{"formula": "monoclinic WGeSi", "sg": "Cm, monoclinic", "case": "uniaxial strain ε = +2.4% along [100]", "xc": "PBEsol", "atomic volume [Å^3/atom]": 14.4}
{"formula": "tetragonal TaRuRhAl", "sg": "P4mm, tetragonal", "case": "keeping the TaRuCoAl lattice", "xc": "PBE", "mean density of states in a window of roughly ±0.2 eV centred on EF [states/eV per atom]": 0.665, "Fermi velocity averaged over the Fermi surface [10⁵ m/s]": 3.189}
{"formula": "YInGaN3", "sg": "C2/m", "case": "at 3 GPa", "xc": "PBE", "me* [m₀]": 0.13}
{"formula": "orthorhombic Cu3Mn", "sg": "Pmmm, orthorhombic", "xc": "MACE-MPA-0 (machine-learned potential)", "remark": "not the ground state", "ΔHf [eV/atom]": 0.07}
{"formula": "sphalerite (ZnS)", "case": "under biaxial strain of +1.2% in the (001) plane", "xc": "HSE06@PBE", "computed direct band gap [eV]": 3.036, "experimental value": "unstrained ZnS (sphalerite, F-43m): band gap = 3.7 eV (0 K)"}
{"formula": "chalcopyrite CuGaTe2", "xc": "PBE", "density [g/cc]": 5.699, "mean nearest-neighbour distance [Å]": 2.617, "cell length a [Å]": 6.098, "c-axis lattice parameter [Å]": 12.17, "average distance from the Te site to its 4 nearest neighbors [Å]": 2.640, "experimental value": "density = 5.99 g/cm³ (chalcopyrite), a = 5.99 Å (chalcopyrite, X-ray diffraction)"}
{"formula": "monoclinic ZrTi2N3", "sg": "C2/m, monoclinic", "case": "(010) plane strained biaxially by +2.4%, remaining dimensions unchanged", "xc": "LDA", "mean density of states in a window of roughly ±0.4 eV centred on EF [states/eV per atom]": 0.417}
{"formula": "2H-SiC", "sg": "P63mc", "case": "started as wurtzite", "xc": "PBEsol", "computed bandgap [eV]": 2.11, "experimental value": "band gap = 3.2 eV (2H)"}
{"formula": "Ag2CuIn", "sg": "P3m1", "xc": "RPBE", "ΔHf [eV/atom]": 0.11}
{"formula": "Cr3Fe3Bi2", "sg": "P-6m2", "xc": "MACE-MPA-0 (machine-learned potential)", "ΔHf [eV/atom]": 0.43}
{"formula": "monoclinic ordered Mg0.5Cd0.25Zn0.25O", "sg": "Pm, monoclinic", "xc": "revPBE+D3(BJ)", "remark": "doubtful: it includes the strain energy of another functional's geometry", "ΔHf [eV/atom]": -1.86}
{"formula": "Ru4Pb3Si", "sg": "R3", "xc": "AM05", "computed bandgap [eV]": 0.00}
{"formula": "monoclinic HfSnS4", "sg": "C2/m, monoclinic", "xc": "PBE+D3(BJ)", "ΔHf [eV/atom]": -1.05}
{"formula": "tetragonal Sr2NbTiO6", "sg": "P4/mmm, tetragonal", "case": "sheared by +0.75% between the [110] and [001] axes", "xc": "CHGNet 0.3.0 (machine-learned potential)", "ΔE vs. the undeformed cell [meV atom⁻¹]": 0.117, "shear component of the stress tensor [GPa]": 0.365}
{"formula": "ordered W0.5Mo0.5Se2", "case": "free-standing 2D crystal, isotropic in-plane strain of +1%", "xc": "PBEsol", "EA [eV]": 3.82}
{"formula": "wurtzite InN", "sg": "P63mc", "xc": "PBE+D3", "lowest zone-center optical phonon frequency (negative if imaginary) [cm⁻¹]": 82.07}
{"formula": "Ta2MoCo9", "sg": "R-3m", "case": "-1.6% uniaxial strain along [0001]", "xc": "PBEsol", "atomic volume [Å^3/atom]": 11.3}
{"formula": "trigonal GaBAs2", "sg": "P3m1, trigonal", "xc": "PET-OMAD-S (machine-learned potential)", "second-order elastic constant C44 [GPa]": 43.90, "Poisson's ratio (Hill)": 0.250, "Vickers hardness HV from an empirical formula [GPa]": 8.043, "longitudinal acoustic velocity (polycrystalline average) [km s⁻¹]": 5.472, "transverse acoustic velocity vT in polycrystalline form [km s⁻¹]": 3.157, "Debye temperature (elastic) [K]": 399.0}
{"formula": "tetragonal ordered SrTi0.5Zr0.5O3", "sg": "P4/mcc, tetragonal", "xc": "PBE", "remark": "doubtful: it includes the strain energy of another functional's geometry", "ΔHf [eV/atom]": -3.18}
{"formula": "hexagonal HfC", "sg": "P6_3/mmc, hexagonal", "xc": "rSCAN", "remark": "doubtful: it includes the strain energy of another functional's geometry", "relative energy E_rel vs. the P63mc (form 1) polymorph [meV atom⁻¹]": -296.7}
{"formula": "hexagonal CrAl5", "sg": "P6_322, hexagonal", "xc": "PBE", "mean density of states in a window of roughly ±0.4 eV centred on EF [states/eV per atom]": 0.316}
{"formula": "monoclinic Cr2TiS4", "sg": "C2/m, monoclinic", "case": "uniaxial strain ε = -1% along [001]", "xc": "PBEsol", "longest S–X distance (X = first-shell neighbor) [Å]": 2.454, "mean ε_trans [%]": 0.261}
{"formula": "LuHf2NbO8", "sg": "Cmm2", "xc": "MACE-MPA-0 (machine-learned potential)", "K0 [GPa]": 189}
{"formula": "HfCo5NiGe6", "sg": "Cmm2", "xc": "vdW-DF-cx", "remark": "doubtful: the result may owe much to the strain of another method's geometry", "mean density of states in a window of roughly ±0.4 eV centred on EF [states/eV per atom]": 0.745, "DOS spin polarization near EF [%]": 0.74, "highest spin magnetic moment among all atomic sites [μ_B]": 0.096}
{"formula": "hexagonal PtSb", "sg": "P6_3/mmc, hexagonal", "case": "wurtzite-type initial configuration", "xc": "PBEsol", "relative total energy (P63/mmc phase taken as zero) [meV atom⁻¹]": 273.7}
{"formula": "monoclinic PdTeSe", "sg": "P2_1/c, monoclinic", "case": "uniaxial strain ε = -0.8% along [001]", "xc": "PBEsol", "remark": "doubtful: this method may have relaxed the cell to another structure than the given one", "atomic volume [Å^3/atom]": 22.0}
{"formula": "rhombohedral Y2Pd2BiSb", "sg": "R3m, rhombohedral", "xc": "PBEsol", "density [g/cc]": 8.456, "mean nearest-neighbour distance [Å]": 2.813, "cell length a [Å]": 4.643, "c-axis lattice parameter [Å]": 22.76, "average distance from the Pd site to its 8 nearest neighbors [Å]": 2.844}
{"formula": "ReMoS2Se2", "sg": "P3m1", "xc": "PBEsol", "remark": "doubtful: it includes the strain energy of another functional's geometry", "ΔHf [eV/atom]": -0.61}
{"formula": "orthorhombic HgBe3S2Se2", "sg": "Pmm2, orthorhombic", "case": "under biaxial strain of +2% in the (010) plane", "xc": "LDA", "atomic volume [Å^3/atom]": 17.9}
{"formula": "trigonal ordered SnS1.25Se0.75", "sg": "P3m1, trigonal", "xc": "PBE+D3(BJ)", "mean density of states in a window of roughly ±0.4 eV centred on EF [states/eV per atom]": 0.387}
{"formula": "rhombohedral Bi2SSeTe", "sg": "R3m, rhombohedral", "case": "(0001) plane strained biaxially by +1%, remaining dimensions unchanged", "xc": "PBE+D3(BJ)", "mean nearest-neighbour distance [Å]": 2.960, "minimum first-shell distance around S [Å]": 2.980, "longest S–X distance (X = first-shell neighbor) [Å]": 3.016}
{"formula": "monoclinic In2GaPAs2", "sg": "Cm, monoclinic", "xc": "rSCAN", "remark": "doubtful: it includes the strain energy of another functional's geometry", "ΔHf [eV/atom]": -0.41}